First-principles data

crystal & space group & case & method & remark & result \\
\hline
CuGe6Te7 & P-1 & (001) surface & r2SCAN+rVV10 & - & specific surface energy 0.16 J/m² \\
NaSc7N7 & P4/mmm & - & PBEsol, for its lowest face & - & E_surf 0.23 J/m²; WF 3.49 eV \\
VO2F & P2/c & (10-1) surface & r2SCAN+rVV10 & - & VBM depth below vacuum 8.84 eV \\
YZr2O5Cl & #14 & - & r2SCAN+rVV10 & - & enthalpy of formation -3.69 eV/atom \\
HfZrRu2 & #225 & - & DFT (r2SCAN) & - & enthalpy of formation -0.79 eV/atom \\
K2CuNbSe4 & #70 & - & r2SCAN+rVV10 & - & shear modulus G 9 GPa; Young's modulus E 24 GPa \\
Ag & C2/m & no spin & r2SCAN+rVV10 & - & enthalpy of formation 0.08 eV/atom \\
Na4Bi3TaO12 & #148 & - & hybrid DFT (HSE06) & - & theoretical electronic band gap 2.81 eV \\
NdHTe & #129 & - & r2SCAN+rVV10 & - & enthalpy of formation -1.32 eV/atom \\
Nb15MoCo16Ge12Si4 & I-43m & - & DFT (r2SCAN) & - & bulk modulus B 199 GPa \\
BaRh2B2(111) slab & #70 & slab: large & RPBE & - & DFT-RPBE adsorption energy E_ads of H -0.56 eV; DFT-RPBE adsorption energy E_ads of N -1.21 eV; RPBE adsorption energy difference E_ads(H) − E_ads(N) 0.65 eV \\
Ba3La4O9(01-12) slab & #146 & - & DFT (r2SCAN) & perhaps lowered by a distortion & specific surface energy 0.72 J/m² \\
Sc6O5F8 & Cm & - & r2SCAN+rVV10 & - & enthalpy of formation -4.03 eV/atom \\
Au2Al3O6 & P-62m & - & DFT (r2SCAN) & - & shear modulus G 41 GPa; Young's modulus E 111 GPa \\
Ac4Si2PO8Cl & #11 & - & r2SCAN+rVV10 & - & enthalpy of formation -3.32 eV/atom \\
Rb2Cu2TeS & #59 & point defect Ni_Cu & the study of a defect (r2SCAN, along one configuration coordinate) & - & acceptor emission bandwidth at RT 0.31 eV; defect Huang-Rhys factor S 23.2 \\